Simulation summary

[DFT (LDA)] YRh2Zn3 in P6/mmm: DOS near EF (about ±0.4 eV) = 0.648 states/eV per atom
[DFT (PBEsol)] Sc3HfCu2 in P4/mmm, neutral vacancy on the scandium sublattice (V_{Sc}) (8-fold site), 24-atom supercell: DOS near EF (about ±0.4 eV) = 0.981 states/eV per atom
[DFT (PBEsol)] Ti2TaNbCo12 in P4/mmm, Mo substituting for Ti, 1 in 4: DOS near EF (about ±0.4 eV) = 1.151 states/eV per atom
[AM05] Y2PdAuAl4 in Amm2: DOS near EF (about ±0.4 eV) = 0.307 states/eV per atom
[DFT (r2SCAN)] CsCl-type RhIn, nickel replacing rhodium (Ni_{Rh}), dopant: Ni, 25%: DOS near EF (about ±0.4 eV) = 0.544 states/eV per atom
[hybrid DFT (HSE06)] UCuAs2 in P4/nmm: DOS near EF (about ±0.4 eV) = 0.338 states/eV per atom, spin polarisation of the electronic states near the Fermi level = 46.88 %, maximum site-projected spin moment = 2.039 μ_B
[SOGGA] Ti2ZnN in P63/mmc, iridium replacing zinc (Ir_{Zn}), site fraction 1/8: DOS near EF (about ±0.4 eV) = 0.600 states/eV per atom
[DFT (PBEsol)] MnAg8 in I4/mmm: DOS near EF (about ±0.4 eV) = 0.408 states/eV per atom, spin polarisation of the electronic states near the Fermi level = -34.49 %, maximum site-projected spin moment = 4.003 μ_B
[hybrid DFT (HSE06)] SrLa2AlO in P4/mmm: DOS near EF (about ±0.4 eV) = 0.373 states/eV per atom
[DFT (PBEsol)] Ag3Sb in P63/mmc: DOS near EF (about ±0.4 eV) = 0.269 states/eV per atom, GH = 21.06 GPa, isotropic Young's modulus in the Voigt–Reuss–Hill (VRH) scheme = 59.03 GPa, elastic constant C11 = 120.8 GPa, elastic constant C12 = 87.73 GPa, elastic constant C13 = 86.15 GPa
[hybrid DFT (HSE06)] Sn2GeSi in Ama2, neutral germanium self-interstitial (Ge_{i}), 32-atom supercell: DOS near EF (about ±0.4 eV) = 0.093 states/eV per atom
[DFT (PBEsol)] YPt2Ni3 in P6/mmm, lutetium replacing yttrium (Lu_{Y}), site fraction 1/6: DOS near EF (about ±0.4 eV) = 1.059 states/eV per atom